Calculated properties

Crystal & Symmetry & Case & Functional & Surface energy [J/m2] \\
\hline
Ta4MnSi3 & I4/mcm & (001) surface & r²SCAN & 2.82 \\